First-principles data

Formula, Symmetry, System, Theory, Computed energy band gap [eV]
HgZnO2, R-3m, -, HSE06 hybrid DFT, 2.4
intermetallic AuCu₈, #139, "(101) face, 9.9 Å film", MS-B86bl, 0.0
AgGaSTe, #24, -, DFT-LDA, 0.4
intermetallic NbPd, -, "(100) film, about 9 Å thick (on the ordered crystal's own axes), with V for the outermost Nb", v2-sregTM, 0.0